Cs2AuF6 (I4/mmm); r²SCAN; electron mass (in the ab plane) 11 m_e; electron mass (along c) 6.0 m_e
orthorhombic Ga2ThBr6 (Pnnm); r2SCAN+rVV10; electron mass (along a) 28 m_e; electron mass (along b) 32 m_e